First-principles data

Calculations on the (101) surface of stannite Cu2ZnSiTe4 [I-42m] with r2SCAN yield a surface energy of 0.4 J/m².

Calculations on trigonal NiIrSb2 [P-3m1, trigonal] with r2SCAN yield an energy of formation of -0.3 eV per atom.